Calculated properties

PBEsol run on amorphous SiO2 surface carrying 4.1 × 10¹⁴ OH/cm², band of the O-H stretch of hydrogen-bonded OH bonded to Si (the lower in wavenumber of 2 such; one mode per cell) at the reacting site before the step O-H* + SiMe3(OMe) → O-SiMe2(OMe)* + CH4, in-plane cell area of 1.5 nm² (remark: not checked against measurements; one small patch, and a learned potential made the glass) finished: integrated IR absorption intensity per cell, polarised along the surface normal = 22 km/mol